When the Mössbauer hyperfine parameters of 197Au in monoclinic AuPt2Pd5 (#12) is calculated with r²SCAN, the quadrupole splitting (Au) is -0.73 mm/s, the field gradient Vzz (Au) is -6.85 ×10²¹ V/m² and the field gradient's asymmetry (Au) is 0.04.

We ran r²SCAN on the Mössbauer hyperfine parameters of 197Au in orthorhombic AuPtMg (#63) and found that its quadrupole splitting (Au) is 1.47 mm/s, its field gradient Vzz (Au) is 12.2 ×10²¹ V/m² and its field gradient's asymmetry (Au) is 0.92.

We ran r²SCAN on the Mössbauer hyperfine parameters of 193Ir in hexagonal In3IrLa3Si2 (#189) and found that its quadrupole splitting (Ir) is 1.27 mm/s, its field gradient Vzz (Ir) is 8.26 ×10²¹ V/m² and its field gradient's asymmetry (Ir) is 0.00.

We ran r²SCAN on the Mössbauer hyperfine parameters of 193Ir in orthorhombic SnIrTi6 (#38) and found that its quadrupole splitting (Ir) is -1.39 mm/s, its field gradient Vzz (Ir) is -8.07 ×10²¹ V/m² and its field gradient's asymmetry (Ir) is 0.87.